DFT results

r2SCAN+U run on triclinic Mn2SiO5 (No. 2) finished: largest atomic magnetic moment = 4.13 μB, saturation magnetization = 0.00 T, E(lowest non-FM order) − E(FM) = -3 meV per magnetic atom
r2SCAN run on orthorhombic HfMnSn2 (No. 65) finished: largest atomic magnetic moment = 3.67 μB, saturation magnetization = 0.00 T, absolute DOS spin polarization at EF = 0.00 %, E(lowest non-FM order) − E(FM) = -33 meV per magnetic atom
r2SCAN+U run on hexagonal CoFe3Sc3SnO12 (No. 186) (remark: the magnetic order is undecided) finished: largest atomic magnetic moment = 3.83 μB, saturation magnetization = 0.00 T
r2SCAN+U run on GaTi3O6 (P-1) finished: largest atomic magnetic moment = 0.67 μB, saturation magnetization = 0.00 T, E(lowest non-FM order) − E(FM) = -2 meV per magnetic atom
r2SCAN run on CoNi2Sn2 (Pnma) finished: largest atomic magnetic moment = 1.22 μB, saturation magnetization = 0.00 T, absolute DOS spin polarization at EF = 0.00 %, E(lowest non-FM order) − E(FM) = -14 meV per magnetic atom
r2SCAN+rVV10 run on triclinic RuWO5 (No. 2) finished: largest atomic magnetic moment = 1.03 μB, saturation magnetization = 0.07 T, absolute DOS spin polarization at EF = 30 %
r2SCAN run on rhombohedral Ti5Co8Rh2In5 (No. 166) finished: largest atomic magnetic moment = 1.34 μB, saturation magnetization = 0.26 T, absolute DOS spin polarization at EF = 59 %
r2SCAN+U run on tetragonal SrTiO2 (No. 99) finished: largest atomic magnetic moment = 0.89 μB, saturation magnetization = 0.00 T, absolute DOS spin polarization at EF = 0.00 %, E(lowest non-FM order) − E(FM) = -84 meV per magnetic atom
r2SCAN+U+rVV10 run on monoclinic CoWO3(SeO4) (No. 8) finished: largest atomic magnetic moment = 2.61 μB, saturation magnetization = 0.00 T, E(lowest non-FM order) − E(FM) = -2 meV per magnetic atom
HSE06+D3 run on triclinic CrMoF7 (No. 2) (remark: the magnetic order is undecided) finished: largest atomic magnetic moment = 2.42 μB, saturation magnetization = 0.00 T, E(lowest non-FM order) − E(FM) = -13 meV per magnetic atom
r2SCAN run on monoclinic Mg6CrO7 (No. 12) finished: largest atomic magnetic moment = 2.98 μB, saturation magnetization = 0.00 T, E(lowest non-FM order) − E(FM) = -236 meV per magnetic atom
r2SCAN+U run on monoclinic Ta2MoO7 (No. 15) (remark: the magnetic order is undecided) finished: largest atomic magnetic moment = 1.19 μB, saturation magnetization = 0.20 T, E(lowest non-FM order) − E(FM) = 0.0 meV per magnetic atom
rev-vdW-DF2 run on tetragonal MgFe3Cu2Al4 (No. 123) (remark: the magnetic order is undecided) finished: largest atomic magnetic moment = 0.89 μB, saturation magnetization = 0.13 T, absolute DOS spin polarization at EF = 56 %, E(lowest non-FM order) − E(FM) = 2 meV per magnetic atom
r2SCAN+U+rVV10 run on monoclinic Fe2Cr2O9 (No. 12) finished: largest atomic magnetic moment = 3.64 μB, saturation magnetization = 0.00 T, E(lowest non-FM order) − E(FM) = -188 meV per magnetic atom
r2SCAN+U run on cubic Lu2NiO4 (No. 227) finished: largest atomic magnetic moment = 1.73 μB, saturation magnetization = 0.00 T, E(lowest non-FM order) − E(FM) = -1 meV per magnetic atom
r2SCAN run on orthorhombic V2Mn3Ge (No. 71) finished: largest atomic magnetic moment = 3.21 μB, saturation magnetization = 0.71 T, absolute DOS spin polarization at EF = 71 %